Simulation summary

Formula	Symmetry	System	Method	Result
monoclinic HgSn<sub>2</sub>Pb<sub>2</sub>S<sub>5</sub>	Cm, monoclinic	+0.75% (010) biaxial strain	DFT-HSE06	computed VBM–CBM gap 1.06 eV
orthorhombic PtTa	Cmcm, orthorhombic	-3% (010) biaxial strain	PET-OMAD-S (machine-learned potential)	volume per atom 15.7 A^3/atom
rhombohedral KCsS	R-3m, rhombohedral	-	DFT-PBEsol	Debye temperature from elastic constants 160.1 K
AlB2	P6/mmm	-1% uniaxial strain along [0001]	HISS	volume per atom 8.2 A^3/atom
trigonal Zn<sub>5</sub>MgO<sub>6</sub>	P-3m1, trigonal	-	vdW-DF-cx	volume per atom 9.8 A^3/atom
Ba2Au	P-3m1	-	DFT-r2SCAN	DOS within ~0.2 eV of E<sub>F</sub> 0.828 states/eV per atom; average Fermi velocity 4.300 10⁵ m/s; direction-averaged Drude plasma frequency 2.996 eV; ab-plane unscreened plasma frequency 2.910 eV; bare c-axis plasma frequency ω<sub>p</sub>,c 3.159 eV; bulk resistivity × MFP, directional mean 25.76 10⁻¹⁶ Ω m²
tetragonal perovskite TiPbO<sub>3</sub>	-	[110]–[001] shear strain: +3%	N12-SX	computed E<sub>g</sub>^dir 4.220 eV
cubic AgCa<sub>2</sub>Sb	Fm-3m, cubic	-	DFT-r2SCAN	unit-cell parameter a 7.538 Å; calculated density 4.804 g cm⁻³; average nearest-neighbor distance 3.264 Å
orthorhombic MnNbTa	Ima2, orthorhombic	-	DFT (LDA)	DOS within ~0.4 eV of E<sub>F</sub> 1.158 states/eV per atom
tetragonal InWZr<sub>2</sub>	P4/mmm, tetragonal	-	DFT-HSE06	volume per atom 20.4 A^3/atom
Sn2Pb3Se2Te3	R3m	-2.4% uniaxial strain along [1-100], other dimensions held	MACE-MPA-0 (machine-learned potential)	wavenumber of the lowest-lying optical phonon at the Brillouin zone centre (negative if imaginary) 30.01 cm^-1
hexagonal ZnRbP	P6<sub>3</sub>/mmc, hexagonal	-	DFT-r2SCAN	isotropic average of the lattice thermal conductivity tensor at 300 K 4.574 W/mK; phonon thermal conductivity perpendicular to the c-axis at 300 K 5.887 W/mK; κ<sub>ph</sub> ∥ c at 300 K 1.948 W/mK; average lattice thermal conductivity of the isotopically pure crystal at 300 K 4.800 W/mK